Simulation summary

tetragonal CoGe₂IrMn₂Ti₂ [#115] was studied in DFT-r2SCAN, where its sunlight absorbed by an opaque piece equals 46 %, its daylight through a 10 nm film equals 12 %, its width of hyperbolic range equals 0.00 eV and its mean interband ε2 from 800 to 2500 nm equals 8.3.
stannite Cu₂Se₄SnZn was studied in DFT-r2SCAN, where its sunlight absorbed by an opaque piece equals 72 %, its daylight through a 10 nm film equals 61 %, its width of hyperbolic range equals 0.00 eV and its mean interband ε2 from 800 to 2500 nm equals 5.3.
chalcopyrite CuInSe2 [I-42d] was studied in DFT-r2SCAN, where its sunlight absorbed by an opaque piece equals 71 %, its daylight through a 10 nm film equals 52 %, its width of hyperbolic range equals 0.00 eV and its mean interband ε2 from 800 to 2500 nm equals 3.1.
Within DFT-r2SCAN, hexagonal zirconium copper aluminum germanide (Zr₃CuAl₃Ge₂) [#189] is found to have a sunlight absorbed by an opaque piece of 45 %, a daylight through a 10 nm film of 17 %, a width of hyperbolic range of 0.00 eV and a mean interband ε2 from 800 to 2500 nm of 38.
Within DFT-r2SCAN, Ru2HfGe [Fm-3m] is found to have a sunlight absorbed by an opaque piece of 50 %, a daylight through a 10 nm film of 16 % and a mean interband ε2 from 800 to 2500 nm of 8.6.
Within DFT-r2SCAN, orthorhombic NaPSi [#63] is found to have a sunlight absorbed by an opaque piece of 71 %, a daylight through a 10 nm film of 74 %, a width of hyperbolic range of 0.50 eV and a mean interband ε2 from 800 to 2500 nm of 5.1.
cubic scandium gallium carbide (Sc₃GaC) [#221] was studied in DFT-r2SCAN, where its sunlight absorbed by an opaque piece equals 54 %, its daylight through a 10 nm film equals 23 % and its mean interband ε2 from 800 to 2500 nm equals 17.
orthorhombic strontium beryllium arsenide (SrBeAs₂) [#42] was studied in DFT-r2SCAN, where its sunlight absorbed by an opaque piece equals 60 %, its daylight through a 10 nm film equals 43 %, its width of hyperbolic range equals 0.55 eV and its mean interband ε2 from 800 to 2500 nm equals 17.
Within r2SCAN+rVV10, rhombohedral AsPo₃Tl₃ [#160] is found to have a sunlight absorbed by an opaque piece of 54 %, a daylight through a 10 nm film of 23 %, a width of hyperbolic range of 0.00 eV and a mean interband ε2 from 800 to 2500 nm of 8.8.
LaAgSn [P63mc] was studied in DFT-r2SCAN, where its sunlight absorbed by an opaque piece equals 47 %, its daylight through a 10 nm film equals 24 %, its width of hyperbolic range equals 0.00 eV and its mean interband ε2 from 800 to 2500 nm equals 18.
Within r2SCAN+rVV10, orthorhombic AsLaSe [#64] is found to have a sunlight absorbed by an opaque piece of 60 %, a daylight through a 10 nm film of 50 %, a width of hyperbolic range of 0.00 eV and a mean interband ε2 from 800 to 2500 nm of 15.
Within DFT-r2SCAN, hexagonal lithium neodymium germanide (LiNdGe) [#189] is found to have a sunlight absorbed by an opaque piece of 52 %, a daylight through a 10 nm film of 20 %, a width of hyperbolic range of 0.00 eV and a mean interband ε2 from 800 to 2500 nm of 13.
CaY2Bi2 [P4/mbm] was studied in r2SCAN+rVV10, where its sunlight absorbed by an opaque piece equals 57 %, its daylight through a 10 nm film equals 36 %, its width of hyperbolic range equals 0.00 eV and its mean interband ε2 from 800 to 2500 nm equals 19.
orthorhombic strontium silver nitride (Sr₂AgN) [#63] was studied in DFT-r2SCAN, where its sunlight absorbed by an opaque piece equals 55 %, its daylight through a 10 nm film equals 37 %, its width of hyperbolic range equals 0.54 eV and its mean interband ε2 from 800 to 2500 nm equals 7.1.
tetragonal cobalt chromium nitride (CoCrN₂) [#122] was studied in DFT-r2SCAN, where its sunlight absorbed by an opaque piece equals 52 %, its daylight through a 10 nm film equals 32 %, its width of hyperbolic range equals 0.00 eV and its mean interband ε2 from 800 to 2500 nm equals 25.
monoclinic BiLa₃NP [#11] was studied in r2SCAN+rVV10, where its sunlight absorbed by an opaque piece equals 66 %, its daylight through a 10 nm film equals 42 %, its width of hyperbolic range equals 0.00 eV and its mean interband ε2 from 800 to 2500 nm equals 3.8.